Computed values

Formula & Symmetry & Case & Theory & Remark & Result \\
\hline
tetragonal (P42/nmc) HfO2 with Al on 6.25% of the cation sites and H on 3.12% of the anion sites & - & stress-free, one quasi-random Hf30Al2O62H2 cell & HSE06 on r2SCAN+rVV10 geometries & not checked against measurements & highest occupied energy level vs. that of the polar Pca2_1 polymorph, aligned on the anions -0.01 eV; ΔE$_C$ relative to the polar Pca21 phase (aligned at the anions) 0.31 eV \\
RuCp2 adsorbed on Ge(111), with one H on each top Ge atom & - & coverage 0.80 per nm², intact & r2SCAN+rVV10 & not checked against measurements & adsorption energy (negative if bound) -0.42 eV \\
the reaction RhF4* → RhF3* + F* on Al/Rh-terminated RhAl(110) precovered with 7.9 C per nm² & - & 1.01 nm² cell & optB88-vdW//rev-vdW-DF2 & the same calculation in rev-vdW-DF2 missed its lab check on clean surfaces' barriers; the surface itself rearranges; a bond is so stretched that an adsorbate may be little more than its pieces; the layer rearranges into a lower form than its reference; an adsorbed state may be short-lived; the layer rearranges into a higher form than its reference, and a lower one may exist; the layer has a lower arrangement that the search missed; counts from the reactant's rearranged layer; may include a further rebuilding of the surface; the layer is metastable; no saddle was found on the path; further bonds break past the saddle & maximum of the proposed path's energy profile (separately adsorbed products set to zero) 2.01 eV \\
tetragonal (P42/nmc) HfO$_2$ co-doped with 12.5 at.% Al and 6.25 at.% W (cation basis) & - & stress-free, one quasi-random Hf26Al4W2O64 cell & DFT-PBEsol & the same calculation in r2SCAN+rVV10 missed its lab check; the tetragonal cell is distorted, and is tetragonal only on average & energy referenced to the polar Pca21 structure -35.9 meV per formula unit \\
Mo & Im$\bar{3}$m & ordered alloy formed by replacing 1 out of every 16 Mo atoms with Bi, neutral Mo15Bi cell of symmetry Pm-3m, in tension along [100], other stresses relaxed & DFT-PBEsol & - & σ$_{true}$ at 1% tensile strain 2.95 GPa; σ$_{true}$ at 2.5% tensile strain 6.98 GPa; σ$_{true}$ at 5% tensile strain 12.7 GPa; σ$_{true}$ at 7.5% tensile strain 17.1 GPa; σ$_{true}$ at 10% tensile strain 19.8 GPa; σ$_{true}$ at 12.5% tensile strain 20.9 GPa \\
missing nitrogen atom with 2 added hydrogen atoms near the GaN(0001)/Al$_2$SiO$_5$ interface & - & 1.5 Å into the GaN from interface 1, the Ga face, (0001), of GaN against Al2SiO5 & DFT-HSE06 & one site in one model; its depth differs with its charge & net spin magnetic moment in charge state -1 0.00 μB \\
Ti$_3$SiC$_2$ & P6$_3$/mmc & $\mathrm{Mo_{i}}$ migration & HSE06 on r2SCAN geometries & not checked against measurements; a hybrid on so coarse a k-mesh is unreliable in a metal & migration barrier within the (001) plane 0.64 eV \\
near-interfacial V_O defect with one N atom added, a-HfO$_2$ on a-Al$_2$O$_3$ & - & 0.1 Å into the amorphous Al2O3 from interface 1 & HISS & one site in one model; a nearby site is lower; a lower state of another sort isn't counted; not checked against measurements & N binding energy at fixed charge state q = +1 (free-atom reference, positive = bound) 5.14 eV \\
In-Ga-Zn oxide (amorphous, 4:2:3 metal atomic ratio) & - & In atom (neighbours O at 2.13, 2.17, 2.19, 2.29, 2.35 and 2.44 Å; nearest metal Zn at 3.07 Å; 3.6 Å from the defect) at an O vacancy holding one H (charge 0; as H on metal; the missing O was bonded to 1 In, 1 Ga and 2 Zn; nearest metals Zn at 1.8 Å, Ga at 1.9 Å, Zn at 2.1 Å, In at 2.6 Å and Zn at 3.3 Å) & HSE06 on r2SCAN geometries & a learned potential made the glass; it may ionize in a larger cell; this form is never the stable one in HSE06 & N$_s$↑ − N$_s$↓ in the atom's PAW sphere 0.007 electrons; spin-up minus spin-down p occupancy of the atom's PAW sphere 0.001 electrons; local d spin magnetization in the PAW sphere 0.000 electrons \\
β-ZrF$_4$(100) with one additional formula unit of ZrF$_4$ & - & reaction Zr* + 4 F* + CO(g) → ZrF4(CO)(g) at the added Zr atom (originally bonded to 6 F), 1.54 nm² cell & RPBE//r2SCAN+rVV10 & not checked against measurements & energy change of the overall reaction per etched atom -0.31 eV \\
α-cristobalite SiO2(101) with 4.9 single silanols per nm² & - & band of the Si-O stretch of OH bonded to Si (mixed with the bend of OH bonded to Si; motion of the slab's own bonds; the lower in wavenumber of 2 such; 2 modes per cell) at the reacting site after the step Hf-O-H* + HfCl4 → Hf-O-HfCl3* + HCl (earlier: HfCl4 binds at O-H and loses Cl as HCl, then H2O replaces the grafted group's Cl with OH, releasing HCl (three times)), 1.6 nm² cell & DFT-PBEsol & the product may have lower forms & d$_{avg}$ of the bonds involved in the stretching mode 1.635 Å \\
AlN & - & vacancy–Ga complex ($\mathrm{V_{Al}}$–$\mathrm{Ga_{Al}}$), net spin 3 μB at charge 0 and 2 μB at charge -1 & DFT-HSE06 & such energies were too low in their lab check & E$_{em}$^vert (e⁻ capture, initial q = 0) 2.95 eV; E$_{abs}$ for electron photoemission to the conduction band from q = -1 (vertical) 4.23 eV; photon energy of vertical emission on hole capture at charge -1, if radiative 1.36 eV; E$_{abs}$ for hole photoemission to the valence band from q = 0 (vertical) 2.64 eV \\
amorphous In-Ga oxide (In:Ga = 1:2) & - & O atom (bonded to 3 In and 1 Ga; 3.98 Å from the defect) at interstitial H (charge -1; as H on metal; nearest metals Ga at 1.8 Å, In at 2.0 Å, In at 2.7 Å, Ga at 3.2 Å and In at 3.4 Å) & HSE06 on r2SCAN geometries & such values missed their lab check; a learned potential made the glass; usually not the lowest form at this charge & ¹⁷O QCC (C_Q) 3.17 MHz \\
the aqueous cleavage of the Ti-N bond of Ti(OOH)(OH)2-NHTi(OH)3 (a cluster model of titanium nitride in peroxide) by acid hydrolysis with H3O⁺ & - & 3 further explicit waters, etchant at 1 mol/L, hydrolysis & r2SCAN-D4/SMD//B3LYP-D4 & this method missed its lab check; the change with temperature is unreliable; the metal has fewer neighbors than in many solids, so may react far more easily than its film; the metal may hold too few waters; ωB97M-V's barriers on metals are below measured ones; forms with a further bridge, which can be much lower, were left out & lg(k/s⁻¹) per bond from Eyring theory at 80 °C and c(etchant) = 1 mol/L 10.3; lg(k/s⁻¹) per bond from Eyring theory at 160 °C and c(etchant) = 1 mol/L 10.6 \\
reactant complex of the gas-phase protolysis Al(CH3CH(CH3)O)(CH3)2 + CH3C(O)OH → Al(CH3CH(CH3)O)(CH3C(O)O)(CH3) + CH4 & - & singlet & ωB97M-V//ωB97X-D3(BJ) & not checked against measurements & H − H(separated reactants) at 298 K -85.1 kJ/mol \\
reactant complex (RC) for YCl$_3$ + HN(CH$_3$)$_2$ → Y(N(CH$_3$)$_2$)Cl$_2$ + HCl (protolysis, gas phase) & - & singlet & ωB97X-D3(BJ) & - & Y–Cl separation for the bond that undergoes scission in the reaction 2.46 Å; Mayer bond order of the Y–Cl bond broken in the reaction 0.96; H–N separation for the bond that undergoes scission in the reaction 1.02 Å; Mayer bond order of the H–N bond broken in the reaction 0.95; yttrium–nitrogen distance for the bond that the reaction forms 2.39 Å; Mayer bond order of the Y–N bond formed in the reaction 0.40 \\